Computed values

r2SCAN with spin–orbit coupling gives CsYbI3 (Pnma) a valence-band spin splitting of 0.00 meV, an α (VB spin splitting) of 0.00 eV Å, a spin splitting of the conduction band of 0.00 meV and a linear spin-splitting coefficient of the conduction band of 0.00 eV Å.

r2SCAN with spin–orbit coupling predicts that NaPdGaO4 (Imma) has a valence-band spin splitting of 0.00 meV, an α (VB spin splitting) of 0.00 eV Å, a spin splitting of the conduction band of 0.00 meV and a linear spin-splitting coefficient of the conduction band of 0.00 eV Å.

r2SCAN with spin–orbit coupling predicts that KGaAl2Br8 (R-3) has a valence-band spin splitting of 0.00 meV, an α (VB spin splitting) of 0.00 eV Å, a spin splitting of the conduction band of 0.00 meV and a linear spin-splitting coefficient of the conduction band of 0.00 eV Å.

r2SCAN with spin–orbit coupling gives Rb3LaSb2O8 (P-3m1) a valence-band spin splitting of 0.00 meV, an α (VB spin splitting) of 0.00 eV Å, a spin splitting of the conduction band of 0.00 meV and a linear spin-splitting coefficient of the conduction band of 0.00 eV Å.

r2SCAN with spin–orbit coupling gives Cd2ZnS3 (Imm2) a valence-band spin splitting of 0.00 meV and a spin splitting of the conduction band of 0.00 meV.

r2SCAN with spin–orbit coupling predicts that C10H9Mo2N3O8 (P-1) has a valence-band spin splitting of 0.00 meV, an α (VB spin splitting) of 0.00 eV Å, a spin splitting of the conduction band of 0.00 meV and a linear spin-splitting coefficient of the conduction band of 0.00 eV Å.

r2SCAN with spin–orbit coupling gives SrMgF4 (I4_1/a) a valence-band spin splitting of 0.00 meV, an α (VB spin splitting) of 0.00 eV Å, a spin splitting of the conduction band of 0.00 meV and a linear spin-splitting coefficient of the conduction band of 0.00 eV Å.

r2SCAN with spin–orbit coupling predicts that CaLuAgS3 (C2/m) has a valence-band spin splitting of 0.00 meV, an α (VB spin splitting) of 0.00 eV Å, a spin splitting of the conduction band of 0.00 meV and a linear spin-splitting coefficient of the conduction band of 0.00 eV Å.

r2SCAN with spin–orbit coupling predicts that Ba2SeF2 (Fddd) has a valence-band spin splitting of 0.00 meV, an α (VB spin splitting) of 0.00 eV Å, a spin splitting of the conduction band of 0.00 meV and a linear spin-splitting coefficient of the conduction band of 0.00 eV Å.

r2SCAN with spin–orbit coupling gives LiBi3O4Br2 (Amm2) a valence-band spin splitting of 7 meV, a spin splitting of the conduction band of 210 meV and a linear spin-splitting coefficient of the conduction band of 1.5 eV Å.

r2SCAN with spin–orbit coupling predicts that AgSnAsTe3 (P21/m) has a valence-band spin splitting of 0.00 meV, an α (VB spin splitting) of 0.00 eV Å, a spin splitting of the conduction band of 0.00 meV and a linear spin-splitting coefficient of the conduction band of 0.00 eV Å.

r2SCAN with spin–orbit coupling predicts that GaPaI6 (C2/m) has a valence-band spin splitting of 0.00 meV, an α (VB spin splitting) of 0.00 eV Å, a spin splitting of the conduction band of 0.00 meV and a linear spin-splitting coefficient of the conduction band of 0.00 eV Å.

r2SCAN with spin–orbit coupling gives PbHgBr2 (R-3m) a valence-band spin splitting of 0.00 meV, an α (VB spin splitting) of 0.00 eV Å, a spin splitting of the conduction band of 0.00 meV and a linear spin-splitting coefficient of the conduction band of 0.00 eV Å.

r2SCAN with spin–orbit coupling gives B2O3 (R-3c) a valence-band spin splitting of 0.00 meV, an α (VB spin splitting) of 0.00 eV Å, a spin splitting of the conduction band of 0.00 meV and a linear spin-splitting coefficient of the conduction band of 0.00 eV Å.

r2SCAN with spin–orbit coupling predicts that CaGeSe2 (Pmc2_1) has a valence-band spin splitting of 20 meV and a spin splitting of the conduction band of 21 meV.

r2SCAN with spin–orbit coupling gives Sr(HF2)F (P21/c) a valence-band spin splitting of 0.00 meV, an α (VB spin splitting) of 0.00 eV Å, a spin splitting of the conduction band of 0.00 meV and a linear spin-splitting coefficient of the conduction band of 0.00 eV Å.

r2SCAN with spin–orbit coupling gives C6H5N2NaO6 (C2) a valence-band spin splitting of 0.00 meV and a spin splitting of the conduction band of 0.00 meV.

r2SCAN with spin–orbit coupling gives BaGa2TiO6 (C2/c) a valence-band spin splitting of 0.00 meV, an α (VB spin splitting) of 0.00 eV Å, a spin splitting of the conduction band of 0.00 meV and a linear spin-splitting coefficient of the conduction band of 0.00 eV Å.

r2SCAN with spin–orbit coupling gives Sr3O(OH)4 (P-3m1) a valence-band spin splitting of 0.00 meV, an α (VB spin splitting) of 0.00 eV Å, a spin splitting of the conduction band of 0.00 meV and a linear spin-splitting coefficient of the conduction band of 0.00 eV Å.

r2SCAN with spin–orbit coupling gives AcTc2O8Br (C2/m) a valence-band spin splitting of 0.00 meV, an α (VB spin splitting) of 0.00 eV Å, a spin splitting of the conduction band of 0.00 meV and a linear spin-splitting coefficient of the conduction band of 0.00 eV Å.

r2SCAN with spin–orbit coupling predicts that C22H16F6O2S2 (P-1) has a valence-band spin splitting of 0.00 meV, an α (VB spin splitting) of 0.00 eV Å, a spin splitting of the conduction band of 0.00 meV and a linear spin-splitting coefficient of the conduction band of 0.00 eV Å.

r2SCAN with spin–orbit coupling gives NaBePO4 (I-4) a valence-band spin splitting of 7 meV and a spin splitting of the conduction band of 0.00 meV.

r2SCAN with spin–orbit coupling gives C10H18N2S2 (C2/c) a valence-band spin splitting of 0.00 meV, an α (VB spin splitting) of 0.00 eV Å, a spin splitting of the conduction band of 0.00 meV and a linear spin-splitting coefficient of the conduction band of 0.00 eV Å.

r2SCAN with spin–orbit coupling gives C40H32N2O2 (C2) a valence-band spin splitting of 0.00 meV and a spin splitting of the conduction band of 0.00 meV.